Simulation summary

Formula  Space group  System  Functional  Remark  Result
TlMnAs3S6  P31c, #159  -  r²SCAN  -  mean-field transition temperature TMF 186 K; paramagnetic Curie–Weiss temperature -190 K; bandwidth of spin-wave excitations 19 meV; speed of the fastest magnons 9.6 km/s
CsBiHgTe3  Cmcm, #63  -  r2SCAN+rVV10 shifted to the HSE06 gap  -  α_dir(589 nm) 27 per μm
Ru2B3  P63/mmc, #194  hole carriers  r2SCAN + spin-orbit coupling  The undoped crystal's own electrons and holes change the coefficient by 10 μV/K or more up to 10²¹ per cm³ at 300 K, up to 10²¹ at 600 K and up to 10²¹ at 900 K, and the second set's often at heavier doping and lower temperature too. Those values hang on the overlap, and on giving electrons and holes the same relaxation time. r2SCAN can close a real gap  S (600 K, doping 1e+18 cm⁻³) 4 uV/K; S (600 K, doping 1e+19 cm⁻³) 4 uV/K; S (600 K, doping 1e+20 cm⁻³) 4 uV/K
Mn2RhPt  P4/mmm, #123  -  r²SCAN  -  (Vxx − Vyy)/Vzz at the Mn site 0.09